fluorinated monoclinic HfO2(-111), with 18.3 F per nm², surface O atom (bonded to 3 Hf; 3.2 Å below the adsorbate-free surface's top heavy atom) beside intact adsorbed SiH(NMe2)3, coverage 0.76 per nm² / r2SCAN+rVV10 (remark: the surface is metastable, as it has a lower form; a bond of the surface opens) / shortest bond length O-Hf: 2.02 Å / longest bond length O-Hf: 2.11 Å